{"compound": "the reaction Ru(CH3C(CH2)CHC(CH2)CH2)(dmpd)* → Ru(dmpd)* + CH3C(CH2)CHC(CH2)CH2* on Ru(10-15)", "system": "dmpd: 2,4-dimethylpentadienyl", "method": "RPBE//rev-vdW-DF2", "remark": "this method puts whole depositions too far uphill", "reaction energy (each species adsorbed separately) [eV]": -1.14}